Calculated properties

The band of the Si-O stretch of OH bonded to Si (mixed with the motion of the slab's own bonds; bend of OH bonded to Si; 5 modes per cell) at the reacting site before the step O-Ru(C5H5)* + HCOOH → O-Ru(O2CH)* + CpH (earlier: RuCp2 binds at O-H and loses Cp as CpH) on (101)-oriented alpha-cristobalite SiO2 with 4.9 Q3 Si-OH surface sites per nm² (simulation cell of 1.6 nm²) was studied in DFT-PBEsol (remark: not checked against measurements; rough, from few k-points), where its IR band intensity per simulation cell (sum over both field directions parallel to the surface) equals 620 km/mol. The band of the wag of BH2 bonded to B (mixed with the wag of H bonded to two B; torsion of BH2 bonded to B; one mode per cell) at the reacting site after the step Si-H* + B2H6 → Si-B2H5* + H2 on H–Si(100)(2×1) with one Si–H bond per dimer atom (simulation cell of 1.2 nm²) was studied in DFT-PBEsol (remark: not checked against measurements; the product may have lower forms; rough, from few k-points), where its IR band intensity per simulation cell (sum over both field directions parallel to the surface) equals 5.9 km/mol. Within r2SCAN+rVV10, the band of the symmetric N-H stretch of weakly hydrogen-bonded NH2 bonded to Si (one mode per cell) at the reacting site after the step N-H* + Si(nPr)(OMe)3 → N-Si(nPr)(OMe)2* + MeOH on β-Si3N4(0001) with surface densities of 6.0 nm⁻² for NH2 and 6.0 nm⁻² for NH (simulation cell of 1.5 nm²) (remark: not checked against measurements; the product may have lower forms) is found to have a surface-normal component of the infrared intensity per cell of 4.7 km/mol.